compound	space group	case	functional	remark	smallest-magnitude principal value of the ²⁹Si hyperfine tensor [MHz]	median-magnitude eigenvalue of A(²⁹Si) [MHz]	²⁹Si principal hyperfine coupling constant of largest magnitude [MHz]
4H-SiC	P63mc	Ti on Si's site next to interstitial C, 4H polytype, charge +1, spin 1/2, on the quasi-cubic site of Si, about Cs symmetry, nucleus: Si with 4 C at 1.86 to 1.93 Å, 4.54 Å from the atom with the most spin	HSE06	this charge is never the stable one; the isotropic part lacks core polarization	-30.3	-30.8	-41.7